Calculated properties

Within rev-vdW-DF2, the band of the O-H stretch of OH bonded to Ga and In (one mode per cell) at the reacting site after the step O-H* + AlMe3 → O-AlMe2* + CH4 on amorphous InGaZnO4 surface with 6.9 OH groups per nm² (1.2 nm² surface cell) (remark: such values missed their lab check in r2SCAN+rVV10; one small patch, and a learned potential made the glass; the product may have lower forms) is found to have a harmonic wavenumber of 3662 cm-1.

Within ωB97M-V//ωB97X-D3(BJ), the entrance-channel complex of the protolysis RuF5(g) + (CH3)3CNH2(g) → Ru((CH3)3CNH)F4(g) + HF(g) (spin multiplicity 4) (remark: not checked against measurements) is found to have an enthalpy at 298 K relative to the separated reactants of -239.3 kJ/mol.